{"compound": "Sn4SbAsTe2", "space_group": "P2/m", "method": "r2SCAN+rVV10", "normalized first moment of the occupied Sb 5p projected density of states about E_F [eV]": -3.12, "n(As 4s) per atom summed over filled states": 1.7, "normalized first moment of the occupied As 4s projected density of states about E_F [eV]": -10.71, "n(As 4p) per atom summed over filled states": 3.6, "normalized first moment of the occupied As 4p projected density of states about E_F [eV]": -3.02, "n(Te 5s) per atom summed over filled states": 1.8}
{"compound": "rhombohedral La8SnSb3Te4", "space_group": "No. 166", "method": "r2SCAN+rVV10", "normalized first moment of the occupied Te 5s projected density of states about E_F [eV]": -12.00, "n(Te 5p) per atom summed over filled states": 4.4, "normalized first moment of the occupied Te 5p projected density of states about E_F [eV]": -3.77}
{"compound": "EuAuP", "space_group": "P63/mmc", "method": "r2SCAN", "normalized first moment of the occupied P 3p projected density of states about E_F [eV]": -3.71}
{"compound": "La4AsTeSe2", "space_group": "P2/m", "method": "r2SCAN+rVV10", "normalized first moment of the occupied Se 4p projected density of states about E_F [eV]": -4.36}
{"compound": "monoclinic La4BiAsSe2", "space_group": "No. 10", "method": "r2SCAN+rVV10", "normalized first moment of the occupied Bi 6p projected density of states about E_F [eV]": -2.26, "n(As 4s) per atom summed over filled states": 1.5, "normalized first moment of the occupied As 4s projected density of states about E_F [eV]": -10.52, "n(As 4p) per atom summed over filled states": 3.8, "normalized first moment of the occupied As 4p projected density of states about E_F [eV]": -2.56, "n(Se 4p) per atom summed over filled states": 4.5}
{"compound": "trigonal UCu2As2", "space_group": "No. 164", "method": "r2SCAN", "normalized first moment of the occupied As 4s projected density of states about E_F [eV]": -11.20, "n(As 4p) per atom summed over filled states": 3.9, "normalized first moment of the occupied As 4p projected density of states about E_F [eV]": -3.26}
{"compound": "monoclinic K2CrNpTe4", "space_group": "No. 10", "method": "r2SCAN+rVV10", "normalized first moment of the occupied Np 5f projected density of states about E_F [eV]": -0.97, "n(Te 5s) per atom summed over filled states": 1.7, "normalized first moment of the occupied Te 5s projected density of states about E_F [eV]": -10.98, "n(Te 5p) per atom summed over filled states": 4.7, "normalized first moment of the occupied Te 5p projected density of states about E_F [eV]": -2.57}
{"compound": "monoclinic La2Mo2C3", "space_group": "No. 14", "method": "r2SCAN", "normalized first moment of the occupied C 2p projected density of states about E_F [eV]": -3.67}
{"compound": "orthorhombic ScTeS", "space_group": "No. 63", "method": "r2SCAN+rVV10", "normalized first moment of the occupied S 3p projected density of states about E_F [eV]": -4.06}
{"compound": "orthorhombic RbMnPaS3", "space_group": "No. 63", "method": "r2SCAN+rVV10", "normalized first moment of the occupied Pa 5f projected density of states about E_F [eV]": -1.35, "n(S 3p) per atom summed over filled states": 4.7, "normalized first moment of the occupied S 3p projected density of states about E_F [eV]": -4.24}
{"compound": "hexagonal Hf4InC2Bi", "space_group": "No. 187", "method": "r2SCAN", "normalized first moment of the occupied C 2p projected density of states about E_F [eV]": -3.93, "n(Bi 6s) per atom summed over filled states": 1.7, "normalized first moment of the occupied Bi 6s projected density of states about E_F [eV]": -11.93, "n(Bi 6p) per atom summed over filled states": 3.4, "normalized first moment of the occupied Bi 6p projected density of states about E_F [eV]": -3.94}
{"compound": "tetragonal La5BiS4", "space_group": "No. 139", "method": "r2SCAN+rVV10", "normalized first moment of the occupied Bi 6p projected density of states about E_F [eV]": -2.50, "n(S 3p) per atom summed over filled states": 4.5, "normalized first moment of the occupied S 3p projected density of states about E_F [eV]": -4.55}